Simulation summary

crystal & space group & case & functional & remark & Ru-rich equilibrium activation enthalpy of diffusion via V_Ru, with its most stable site as the zero of energy [eV] & equilibrium E$_{a}$ for Ru-vacancy-assisted diffusion from the ground-state site, Al-rich [eV] \\
\hline
Ru-Al compound RuAl & Pm-3m & Sn in solid solution, rich limits set by the pure elements or spontaneous vacancies, ignoring other compounds & r²SCAN & this method missed its lab check; may not be converged with the cell's size; this route is in doubt & 5.18 & 2.54 \\